First-principles data

Crystal; Symmetry; System; Functional; Remark; Result
amorphous Al2O3 with 7.2 OH per nm²; -; "reaction O-H* + Ru(EtCp)2 → O-Ru(EtCp)* + EtCpH (Ru(EtCp)2 = bis(ethylcyclopentadienyl)ruthenium) at a full inhibitor layer of butylphosphonic acid (bound by BuPO3H2 + OH* → PC4H10O3* + H2O; 5.4 per nm²), less one molecule per cell,, 1.11 nm² cell, gas at 10 Pa"; transition-state theory on r²SCAN+rVV10; "not checked against measurements; a structure isn't fully relaxed; from a constrained structure, not a true saddle; one patch of a glass that a learned potential made; the final products' energy is unknown; the reference layer relaxed to a lower form; the slab has a lower form; with estimated vibrations"; "log10 of the net rate per site in s⁻¹, ignoring competing reactions (150 °C) -65.6; log10 of the net rate per site in s⁻¹, ignoring competing reactions (250 °C) -53.5; log10 of the net rate per site in s⁻¹, ignoring competing reactions (350 °C) -45.3"
gas-phase silylation Pt(MeCp)(CH3)3 + SiH2Cl2 → Pt(SiHCl2)(MeCp)(CH3)2 + CH4; -; -; ωB97X-D3(BJ); -; "reaction entropy at 298 K and 1 bar -43.3 J/(mol K); zero-point contribution to the reaction enthalpy 3.5 kJ/mol"
reaction [Ru(H2O)6]³⁺ + C2H7NO ⇌ [Ru(C2H7NO)(H2O)4]³⁺ + 2 H2O in aqueous solution; -; ligand, in any protonation state: ethanolamine; LC-ωPBE-D3(BJ)/SMD//B3LYP-D4 with no outer waters; "the same calculation in ωB97M-V/SMD missed its lab check; the method's mean absolute error on like measurements is 8.8 log units"; log10 of the binding constant at 25 °C 17.1
amorphous Si:H at 10 at.% H concentration (cell composition H12Si108); -; reaction Si-Si + NH3 → Si-NH2 + H-Si of one molecule with one Si-Si bond, for cleavage of one 2.49 Å bond selected for a low saddle-point energy, between the attacked Si (bonded to 4 Si) and the leaving Si (bonded to 4 Si, at 82°, 111° and 132° to the bond); transition-state theory on r²SCAN+rVV10; "not checked against measurements; a learned potential made the glass; some cells of the glass have a lower form; may be several orders of magnitude too high; the highest of 2 saddles; no tunnelling or back reaction"; log10 of the rate per bond in s⁻¹ (in equilibrium with the gas at 1 bar, 25 °C) -2.6
CH3CH(CH3)O adlayer on the Si/Ti-terminated Ti5Si3(0001) surface; -; A = 1.44 nm²; rev-vdW-DF2; -; work function (2.1 per nm²) 2.92 eV
alpha-quartz GeO2; No. 152; Al atom occupying a Ge lattice site (Al_Ge), μi = μi(pure element) for every species; r²SCAN with HSE06 band edges; not checked against measurements; "formation energy with Fermi level in mid gap -1.98 eV; most stable charge with Fermi level in mid gap -1 e"
clean Si(001)-(2×1) surface; -; "reaction SiH2I2(g) → SiH2I* + I* (dissociative adsorption; the two halves go to neighbouring atoms of two dimers in one row) at whichever two nearby dimer atoms give the lowest path (bare Si and bare Si), surface supercell of 2.36 nm²"; transition-state theory on rev-vdW-DF2//r²SCAN+rVV10; "r2SCAN+rVV10 missed its lab check on barriers; a lower path may exist; a state with two lone dangling bonds may have a lower, spin-polarized form"; "log10 of the rate constant of crossing the barrier in s⁻¹ (from the adsorbed state, 800 °C) 11.7; log10 of the rate constant of crossing the barrier in s⁻¹ (from the adsorbed state, 1000 °C) 11.8"
amorphous In-Ga-Zn-O (In:Ga:Zn = 2:2:1); -; "O atom (bonded to 2 In, 1 Ga and 1 Zn; 3.62 Å from the defect) at interstitial H (charge -1; as a hydroxyl; nearest metals Zn at 2.5 Å, Ga at 2.5 Å, In at 2.8 Å, Zn at 2.8 Å and In at 3.0 Å)"; r2SCAN meta-GGA; "not checked against measurements; a learned potential made the glass; metals trap two of the electrons, and in HSE06 such forms are almost never as stable as charge +1; without the cell's charged background, about 0.2 eV higher per unit of positive charge; with the core hole its sign may differ"; "initial-state O 1s binding-energy shift (relative to its element's mean in the defect-free film) -0.26 eV; initial-state O 1s binding-energy shift (relative to the same atom without the defect) -0.09 eV"
Pt(CH2CHCH2)2/Si2Cl6/H2 thermal ALD process for PtSi on Si-terminated PtSi(011) (b < a < c); -; doses: 10 Pa for 2 s then 100 Pa for 10 s then 100 Pa for 10 s, with 5 s purges; a mean-field microkinetic model on RPBE//rev-vdW-DF2 (worse than guessing on published processes); "this model missed its lab check; growth from the precursor alone may be false; the model has no sink for the precursor's carbon, so any that stays limits growth; saturation is unsure, as dense layers rebuild the surface; self-limited growth, off the film's composition, with solid C favoured"; "net Pt growth per cycle (300 °C) 2.0 atoms/nm²; net Si growth per cycle (300 °C) 0.00 atoms/nm²"
ZrO2:Sc (Pca2₁, 6.25% cation-site substitution, 1.56% of O sites vacant for charge balance); -; at zero stress, one Zr30Sc2O63 SQS realization, spatially uniform switching, roles of polar and spacer layers exchanged; DFT (PBEsol); "the same calculation in r2SCAN+rVV10 missed its lab check; real films switch at far lower fields"; "intrinsic coercive field from the path's steepest slope (forward) 8.5 MV/cm; intrinsic coercive field from the path's steepest slope (backward) 7.1 MV/cm"
SiO2(101) (α-cristobalite) with a surface hydroxyl density of 4.9 nm⁻² in the form of single silanols; -; etch step (*O)3Si(OH) + HCl(g) → (*O)3SiCl + H2O(g) (HCl replacing OH), cell area 1.63 nm²; HSE06-D3(BJ)//r²SCAN+rVV10; r2SCAN+rVV10 missed its lab check on barriers; "activation barrier (from the adsorbed state) 0.99 eV; transition-state energy (relative to the separated reactants) 0.54 eV; reverse barrier (from the adsorbed products) 0.71 eV; overall barrier (largest rise from any state to a later one, desorption included) 0.99 eV"
amorphous In-Ga-Zn-O (In:Ga:Zn = 1:3:2); -; "O atom (bonded to 3 Ga and 1 Zn; 3.05 Å from the defect) at an O vacancy (charge +2; the missing O was bonded to 2 In, 1 Ga and 1 Zn; nearest metals In at 2.1 Å, Ga at 2.2 Å, Zn at 2.5 Å, Zn at 3.6 Å and In at 3.6 Å)"; r2SCAN meta-GGA; "not checked against measurements; a learned potential made the glass; without the cell's charged background, about 0.2 eV higher per unit of positive charge; with the core hole its sign may differ"; "initial-state O 1s binding-energy shift (relative to its element's mean in the defect-free film) 0.24 eV; initial-state O 1s binding-energy shift (relative to the same atom without the defect) 0.13 eV"
(0001)-oriented wurtzite GaN between short-circuited (110)-oriented NiAl electrodes; -; thickness = 8 cation planes, misfit strain applied to the CsCl-type NiAl electrodes, abrupt interfaces and a single domain assumed; PBEsol on r²SCAN+rVV10 geometries; "the same calculation in r2SCAN+rVV10 missed its lab check; a band edge is near the Fermi level in r2SCAN+rVV10, so carriers may spill into the film; includes any change in the interface's bonding"; change in the electron barrier on polarization switching (pointing away from the electrode minus toward it) -0.76 eV
bare Mo(110) slab; -; "reaction MoO2Cl2 → MoOCl2* + O* at a full inhibitor layer of HCOOH (bound by HCOOH → CHO2* + ½ H2; 7.2 per nm²), supercell area of 1.54 nm²"; optB88-vdW//r²SCAN+rVV10; "not checked against measurements; from a constrained structure, not a true saddle; the adsorbed precursor is ionized, so this holds only at about one per cell"; activation barrier (from the adsorbed state) 0.55 eV
gas-phase reaction e + HfHF3 → HfHF2 + F⁺ + 2e; -; -; B2GP-PLYP-D3(BJ)//ωB97X-D3(BJ); not checked against measurements; thermochemical threshold energy at 0 K 24.49 eV
aqueous cleavage of the Al-O bond of [Al(OH)3-OSi(OH)3]⁻ (a cluster model of a silicate of Al) by H2O2 (keeping its O-O bond); -; 3 extra explicit H2O, [etchant] = 1 M, incoming ligand coordinates to the metal first; LC-ωPBE-D3(BJ)/SMD//B3LYP-D4; "this method missed its lab check; the metal has fewer neighbors than in many solids, so may react far more easily than its film; the metal may hold too few waters; ωB97M-V's barriers on metals are below measured ones; forms with a further bridge, which can be much lower, were left out"; "Gibbs energy barrier at 25 °C (largest rise from the reactants or any minimum reached first) 72.2 kJ/mol; log10 of the Eyring rate per bond in s⁻¹ (25 °C, 1 mol/L of etchant) 0.2"
Ni(cyclo[C(CHCH3)CHCHCHCH]) adsorbed on Si-terminated NiSi2(111); -; -; rev-vdW-DF2; a bond is so stretched that an adsorbate may be little more than its pieces; "shortest bond from adsorbate Ni to surface Si 2.23 Å; shortest bond from adsorbate Ni to surface Ni 2.59 Å; shortest bond from adsorbate C to surface Si 2.00 Å; longest C-C bond length within the adsorbate 1.53 Å"
beta-Si3N4; -; Cr atom occupying a Si lattice site (Cr_Si); r²SCAN with HSE06 band edges; "such peaks were too low in GaN; this method missed its lab check on levels"; emission peak if radiative (hole capture at charge -1) 2.19 eV
the reaction CH2N* → HCN* + H* on Si/Ti-terminated C54-TiSi2(131) (axes a < b < c); -; -; optB88-vdW//rev-vdW-DF2; "not checked against measurements; the surface itself rearranges"; reaction energy (each species adsorbed separately) 0.68 eV
free pair of neutral molybdenum and rhodium atoms; -; lowest-lying state found, measured from the free-atom dissociation limit; scalar-relativistic MP2; "not checked against measurements; far from CCSD(T), as second order isn't enough"; "interaction energy (1.4 Å apart) 18.91 eV; interaction energy (1.5 Å apart) 8.343 eV; interaction energy (1.6 Å apart) 2.014 eV"
bond scission of adsorbed SiI2CH3 that gives CH3* and SiI2* on the Si-terminated (10-12) surface of NbSi2; -; -; harmonic transition-state theory on RPBE//rev-vdW-DF2; -; "log10 of the forward rate constant in s⁻¹ (200 °C) 0.7; log10 of the forward rate constant in s⁻¹ (300 °C) 2.8; log10 of the forward rate constant in s⁻¹ (400 °C) 4.2"
a-InGaZnO4 at a low density of 5.53 g/cm³; -; "O atom (bonded to 2 In, 1 Ga and 1 Zn; 2.57 Å from the defect) at an O vacancy holding one H (charge +1; as H on metal; the missing O was bonded to 2 In, 1 Ga and 1 Zn; nearest metals Ga at 1.8 Å, In at 2.2 Å, In at 2.6 Å, Zn at 3.6 Å and Zn at 3.7 Å)"; HSE06 on r²SCAN geometries; "such values missed their lab check; a learned potential made the glass; includes a lasting rearrangement of the glass"; quadrupole coupling C_Q of ¹⁷O 3.61 MHz
monoclinic Ga2O3; -; F-vacancy pair (F_O–Va_Ga), charge -2, on the Ga site with 4 O at 1.84 to 1.87 Å, the Ga site with 4 O at 1.84 to 1.87 Å, the Ga site with 4 O at 1.84 to 1.87 Å and the O site with 3 Ga at 1.84 to 1.94 Å; r2SCAN meta-GGA; such values missed their lab check; "initial-state O 1s binding-energy shift from the perfect crystal (one atom 1.6 Å from the defect's centre, the lower in value of 2 sorts there) -1.24 eV; initial-state O 1s binding-energy shift from the perfect crystal (mean over 2 atoms 1.6 Å from the defect's centre, the higher in value of 2 sorts there) -0.55 eV; initial-state O 1s binding-energy shift from the perfect crystal (one atom 2.5 Å from the defect's centre) -1.19 eV; initial-state O 1s binding-energy shift from the perfect crystal (mean over 2 atoms 2.6 Å from the defect's centre) -1.02 eV; initial-state O 1s binding-energy shift from the perfect crystal (one atom 2.7 Å from the defect's centre) -1.28 eV; initial-state O 1s binding-energy shift from the perfect crystal (one atom 3.4 Å from the defect's centre) -1.32 eV"
Ti; P63/mmc; Co on Ti's site; optB86b-vdW on r²SCAN geometries; -; magnetic moment of Co 0.28 μB
amorphous gallium zinc oxide with an atomic Ga:Zn ratio of 1:5; -; "Zn atom (bonded to 4 O; 2.79 Å from the defect) at interstitial H (charge -1; as H on metal; nearest metals Ga at 1.6 Å, Zn at 2.0 Å, Zn at 2.8 Å, Zn at 2.9 Å and Zn at 3.1 Å)"; HSE06 on r²SCAN geometries; "such values missed their lab check; a learned potential made the glass; usually not the lowest form at this charge; includes a lasting rearrangement of the glass"; quadrupole coupling C_Q of ⁶⁷Zn -8.0 MHz
first-formed intermediate en route to Si-N bond rupture when H3PO4 attacks Si(NHSiH3)2(OH)-NHSiH3 (a cluster representing silicon nitride) in water; -; "3 further explicit waters, etchant at 1 mol/L, associative path; at this point: adduct"; ωB97M-V/SMD//B3LYP-D4; -; "Si-N Wiberg bond order (bond to the leaving group) 0.71; intrinsic atomic orbital charge on the central Si 1.75 e; intrinsic atomic orbital charge on the leaving N -1.16 e"
ferroelectric orthorhombic HfO2; -; Ti atom occupying a Hf lattice site (Ti_Hf), most stable configuration of each charge state; r2SCAN meta-GGA; not checked against measurements; "relaxation volume (charge 0) -3.9 Å³; slope of the formation energy with tensile biaxial strain in the (001) plane (charge 0) 76 meV/%; slope of the formation energy with tensile strain under uniaxial stress along [100] (charge 0) 10 meV/%"
free pair of neutral calcium and germanium atoms; -; lowest-lying state found, measured from the free-atom dissociation limit; scalar-relativistic ωB97M-V; not checked against measurements; "interaction energy (1.8 Å apart) 4.586 eV; interaction energy (2 Å apart) 2.235 eV; interaction energy (2.2 Å apart) 0.551 eV; interaction energy (2.4 Å apart) -0.540 eV"
adsorbate cyclo[C(C)CCHCHCH] on an Al3Sc(111) slab with Al and Sc both in the terminating layer; -; -; rev-vdW-DF2; -; "net Bader charge on the adsorbate -3.07 e; work function change on adsorption (one adsorbate per 1.16 nm²) -0.10 eV; highest harmonic wavenumber of the adsorbate 3126 cm-1"
the Si adatom on Mo/Si-terminated A15 Mo3Si(211); -; ideal cut, lowest-energy termination; r²SCAN + transition-state theory with r²SCAN vibrations; "this method missed its lab check on pure metals' adatoms; this ideal face wouldn't be stable in equilibrium"; log10 of the defect's own diffusion coefficient in cm²/s at 300 °C (across [01-1]) -10.9
beta-SiC; -; P atom occupying a Si lattice site (P_Si), charge state +1, free-carrier scattering neglected, defect concentration 1 × 10²⁰ cm⁻³; r²SCAN + T-matrix and Boltzmann transport; "this method missed its lab check on dopants that give free carriers; the defect's scattering is probably a little low"; "lattice thermal conductivity at 300 K (free paths limited by boundaries to 20 nm) 37.3 W/(m K); lattice thermal conductivity at 300 K (free paths limited by boundaries to 100 nm) 111 W/(m K); lattice thermal conductivity at 300 K (free paths limited by boundaries to 1000 nm) 266 W/(m K)"
bare W(110) slab; -; "reaction HfCp2Me2 → Hf(C5H5)2Me* + Me* (HfCp2Me2 = bis(cyclopentadienyl)dimethylhafnium) at a full inhibitor layer of acetic acid (bound by AcOH → C2H3O2* + ½ H2; 7.4 per nm²), supercell area of 1.48 nm²"; rev-vdW-DF2//r²SCAN+rVV10; "not checked against measurements; from a constrained structure, not a true saddle"; "transition-state energy (relative to the separated reactants) 6.93 eV; activation barrier (from the adsorbed state) 7.34 eV; shift of the transition-state energy by the inhibitor (inhibited less uninhibited surface, each at its best site) 8.81 eV"